First-principles data

Within r2SCAN+U, Cu5Mn2O18P4 (C2) is found to have an energy separation to the next valence band of the same spin of 0.00 eV.
Within HSE06, GaHPo (Cm) is found to have a calculated E_gap of 1.62 eV.